[r²SCAN+rVV10] HfZnP in P21/m, no. 11: heat of formation = -0.9 eV atom⁻¹
[HSE06] BaFe2O4 in P6322, no. 182: heat of formation = -2.1 eV atom⁻¹
[r²SCAN+rVV10] MgBeS2 in I-42d: total magnetic moment per atom = 0.0 μB/atom
[r²SCAN] TiFe2As in I4/mmm, no. 139: total magnetic moment per atom = 0.0 μB/atom